DFT results

compound, symmetry, case, theory, remark, result
ruthenium aluminide (RuAl), "Pm3̄m, cubic", "substrate-free layer, 1.12 nm thick, parallel to the (111) plane, 13 atomic layers thick, Al-terminated top and bottom, top side covered with 6.5 ordered F adatoms per nm², current in the [101̄] direction at 300 K, site-projected within atomic spheres", r2SCAN, -, fraction of the ballistic conductance carried by layer 6 from the top (Ru) 14.6 %; fraction of the ballistic conductance carried by layer 7 from the top (Al) 0.3 %; fraction of the ballistic conductance carried by layer 8 from the top (Ru) 15.8 %; fraction of the ballistic conductance carried by layer 9 from the top (Al) 0.5 %; fraction of the ballistic conductance carried by layer 10 from the top (Ru) 14.4 %; fraction of the ballistic conductance carried by layer 11 from the top (Al) 0.6 %
diplatinum silicide (Pt₂Si), "I4/mmm, tetragonal", "freestanding 0.77-nm-diameter nanowire oriented along the [001] direction, 18 atoms/cell, cell formula Pt₁₂Si₆, 300 K, I ∥ wire axis, site-projected within atomic spheres", r2SCAN, "magnetic here, unlike the bulk, perhaps spuriously; another spin state competes; very sensitive to the Fermi level", fraction of the ballistic conductance carried by undercoordinated atoms 86.0 %
rhenium (Re), "P6₃/mmc, hexagonal", "substrate-free layer, 1.34 nm thick, parallel to the (0001) plane, 6-layer slab at 300 K, current in the [112̄0] direction, from site projections within atomic spheres", r2SCAN, -, fraction of the ballistic conductance carried by layer 1 from the top 19.9 %; fraction of the ballistic conductance carried by layer 2 from the top 14.1 %; fraction of the ballistic conductance carried by layer 3 from the top 16.0 %
ditantalum silicide (Ta₂Si), "I4/mcm, tetragonal", "substrate-free layer, 1.16 nm thick, parallel to the (110) plane, 11-atomic-layer slab, Ta-terminated on both sides, unrelaxed spacing of 0.75 Å to the subsurface Si layer, T = 300 K, transport along [11̄1̄], projected onto atomic spheres", r2SCAN, -, fraction of the ballistic conductance carried by layer 1 from the top (Ta) 14.5 %; fraction of the ballistic conductance carried by layer 2 from the top (Si) 3.2 %; fraction of the ballistic conductance carried by layer 3 from the top (Ta) 7.8 %; fraction of the ballistic conductance carried by layer 4 from the top (Ta) 15.9 %; fraction of the ballistic conductance carried by layer 5 from the top (Ta) 8.1 %; fraction of the ballistic conductance carried by layer 6 from the top (Si) 1.0 %